| Crystal | System | Method | Net spin on the atom (in its Voronoi cell) [electrons] |
|---|---|---|---|
| 3C-silicon carbide | Ag_Si, 3C polytype, charge 0, spin 3/2, about Td symmetry, nucleus: Ag with 4 C at 2.14 Å, part of the defect and with the most spin | r²SCAN on HSE06 geometries | 0.445 |